{"formula": "H_i defect in amorphous In-Ga-Zn oxide, cation ratio In:Ga:Zn = 1:4:1", "case": "sample #2 (174 atoms), Fermi level at the CBM, relative to ½H2", "xc": "DFT-HSE06", "remark": "a learned potential made the glass; the activation energy is too high, to judge by measurements", "E_form,min + E_mig (long-range), charge +1 [eV]": 0.89}
{"formula": "V_O defect in amorphous InGaZnO4 with a low density of 5.53 g/cm³", "case": "sample #8 (168 atoms), Fermi level at the CBM, relative to ½O2", "xc": "DD-PBE0", "remark": "a learned potential made the glass; not checked against measurements", "E_form,min + E_mig (long-range), charge +2 [eV]": 5.03}
{"formula": "an O vacancy in amorphous Ga-Zn oxide (Ga:Zn = 2:1)", "case": "168-atom sample no. 7, Fermi level at the conduction band minimum, against ½O2", "xc": "DFT-HSE06", "remark": "a learned potential made the glass; not checked against measurements; corrected for the glass's own relaxation", "E_form,min + E_mig (long-range), charge +2 [eV]": 4.72}
{"formula": "interstitial H in amorphous In-Ga oxide (In:Ga = 3:1)", "case": "180-atom sample no. 3, Fermi level at the conduction band minimum, against ½H2", "xc": "DFT-HSE06", "remark": "a learned potential made the glass; the activation energy is too high, to judge by measurements", "E_form,min + E_mig (long-range), charge +1 [eV]": -0.09}
{"formula": "oxygen vacancy in amorphous In2O3", "case": "sample #7 (180 atoms), Fermi level at the CBM, relative to ½O2", "xc": "HSE06 (relaxed in HSE06)", "remark": "a learned potential made the glass; not checked against measurements; corrected for the glass's own relaxation", "E_form,min + E_mig (long-range), charge +2 [eV]": 2.69}
{"formula": "H_i defect in amorphous In-Ga-Zn oxide, cation ratio In:Ga:Zn = 2:2:1", "case": "sample #1 (168 atoms), Fermi level at the CBM, relative to ½H2", "xc": "DD-PBE0", "remark": "a learned potential made the glass; the activation energy is too high, to judge by measurements", "E_form,min + E_mig (long-range), charge +1 [eV]": 0.69}
{"formula": "interstitial hydrogen in amorphous gallium zinc oxide (Ga:Zn = 1:2)", "case": "sample #3 (156 atoms), Fermi level at the CBM, relative to ½H2", "xc": "DD-PBE0", "remark": "a learned potential made the glass; the activation energy is too high, to judge by measurements", "E_form,min + E_mig (long-range), charge +1 [eV]": 1.24}
{"formula": "V_O in a-In-Ga-O (In:Ga = 1:1)", "case": "sample #5 (180 atoms), Fermi level at the CBM, relative to ½O2", "xc": "HISS", "remark": "a learned potential made the glass; not checked against measurements", "E_form,min + E_mig (long-range), charge +2 [eV]": 4.32}
{"formula": "H_i defect in amorphous In-Ga-Zn oxide, cation ratio In:Ga:Zn = 1:1:2", "case": "sample #2 (162 atoms), Fermi level at the CBM, relative to ½H2", "xc": "DFT-HSE06", "remark": "a learned potential made the glass; the activation energy is too high, to judge by measurements", "E_form,min + E_mig (long-range), charge +1 [eV]": 0.35}
{"formula": "O-site vacancy in amorphous quaternary In–Ga–Zn–O, In:Ga:Zn = 1:3:6", "case": "sample #6 (154 atoms), Fermi level at the CBM, relative to ½O2", "xc": "DFT-r2SCAN", "remark": "a learned potential made the glass; not checked against measurements; corrected for the glass's own relaxation", "E_form,min + E_mig (long-range), charge +2 [eV]": 3.43}
{"formula": "O-site vacancy in amorphous quaternary In–Ga–Zn–O, In:Ga:Zn = 1:1:4", "case": "sample #5 (156 atoms), Fermi level at the CBM, relative to ½O2", "xc": "HISS", "remark": "a learned potential made the glass; not checked against measurements; the highest saddle's energy is only estimated; corrected for the glass's own relaxation", "E_form,min + E_mig (long-range), charge +2 [eV]": 4.67}
{"formula": "O-site vacancy in amorphous quaternary In–Ga–Zn–O, In:Ga:Zn = 1:2:1", "case": "sample #5 (171 atoms), Fermi level at the CBM, relative to ½O2", "xc": "HSE06 (relaxed in HSE06)", "remark": "a learned potential made the glass; not checked against measurements; corrected for the glass's own relaxation", "E_form,min + E_mig (long-range), charge +2 [eV]": 4.54}
{"formula": "an O vacancy in amorphous In-Ga-Zn oxide (In:Ga:Zn = 3:1:1)", "case": "168-atom sample no. 3, Fermi level at the conduction band minimum, against ½O2", "xc": "DFT-HSE06", "remark": "a learned potential made the glass; not checked against measurements; the highest saddle's energy is only estimated", "E_form,min + E_mig (long-range), charge +2 [eV]": 3.19}
{"formula": "interstitial H in amorphous In-Ga oxide (In:Ga = 2:1)", "case": "180-atom sample no. 5, Fermi level at the conduction band minimum, against ½H2", "xc": "DFT-HSE06", "remark": "a learned potential made the glass; the activation energy is too high, to judge by measurements", "E_form,min + E_mig (long-range), charge +1 [eV]": 0.00}
{"formula": "interstitial H in amorphous In-Ga-Zn oxide (In:Ga:Zn = 2:1:3)", "case": "162-atom sample no. 3, Fermi level at the conduction band minimum, against ½H2", "xc": "HSE06 (relaxed in HSE06)", "remark": "a learned potential made the glass; the activation energy is too high, to judge by measurements", "E_form,min + E_mig (long-range), charge +1 [eV]": 0.28}
{"formula": "interstitial H in amorphous In-Ga-Zn oxide (In:Ga:Zn = 1:3:2)", "case": "168-atom sample no. 6, Fermi level at the conduction band minimum, against ½H2", "xc": "DD-PBE0", "remark": "a learned potential made the glass; the activation energy is too high, to judge by measurements", "E_form,min + E_mig (long-range), charge +1 [eV]": 1.18}
{"formula": "an O vacancy in amorphous In-Zn oxide (In:Zn = 1:3)", "case": "153-atom sample no. 7, Fermi level at the conduction band minimum, against ½O2", "xc": "DFT-r2SCAN", "remark": "a learned potential made the glass; not checked against measurements; corrected for the glass's own relaxation", "E_form,min + E_mig (long-range), charge +2 [eV]": 2.17}
{"formula": "interstitial hydrogen in amorphous indium gallium oxide (In:Ga = 1:5)", "case": "sample #1 (180 atoms), Fermi level at the CBM, relative to ½H2", "xc": "HSE06 (relaxed in HSE06)", "remark": "a learned potential made the glass; the activation energy is too high, to judge by measurements", "E_form,min + E_mig (long-range), charge +1 [eV]": 1.00}
{"formula": "an O vacancy in amorphous In-Ga-Zn oxide (In:Ga:Zn = 3:2:1)", "case": "mean over samples, Fermi level at the conduction band minimum, against ½O2", "xc": "DFT-r2SCAN", "remark": "a learned potential made the glass; not checked against measurements", "E_form,min + E_mig (long-range), charge +2 [eV]": 3.11}
{"formula": "H_i defect in amorphous In-Ga-Zn oxide, cation ratio In:Ga:Zn = 4:2:3", "case": "sample #3 (168 atoms), Fermi level at the CBM, relative to ½H2", "xc": "DFT-HSE06", "remark": "a learned potential made the glass; the activation energy is too high, to judge by measurements; corrected for the glass's own relaxation", "E_form,min + E_mig (long-range), charge +1 [eV]": 0.10}
{"formula": "interstitial H in amorphous Ga-Zn oxide (Ga:Zn = 1:5)", "case": "150-atom sample no. 3, Fermi level at the conduction band minimum, against ½H2", "xc": "HISS", "remark": "a learned potential made the glass; the activation energy is too high, to judge by measurements", "E_form,min + E_mig (long-range), charge +1 [eV]": 0.80}
{"formula": "O-site vacancy in amorphous quaternary In–Ga–Zn–O, In:Ga:Zn = 2:1:1", "case": "mean over samples, EF = E_CBM, vs. ½O2", "xc": "HSE06 (relaxed in HSE06)", "remark": "a learned potential made the glass; not checked against measurements", "E_form,min + E_mig (long-range), charge +2 [eV]": 3.18}
{"formula": "O-site vacancy in amorphous quaternary In–Ga–Zn–O, In:Ga:Zn = 2:1:2", "case": "sample #1 (161 atoms), Fermi level at the CBM, relative to ½O2", "xc": "DD-PBE0", "remark": "a learned potential made the glass; not checked against measurements; corrected for the glass's own relaxation", "E_form,min + E_mig (long-range), charge +2 [eV]": 3.65}
{"formula": "H_i defect in amorphous In-Ga-Zn oxide, cation ratio In:Ga:Zn = 5:1:3", "case": "sample #2 (168 atoms), Fermi level at the CBM, relative to ½H2", "xc": "HSE06 (relaxed in HSE06)", "remark": "a learned potential made the glass; the activation energy is too high, to judge by measurements", "E_form,min + E_mig (long-range), charge +1 [eV]": 0.07}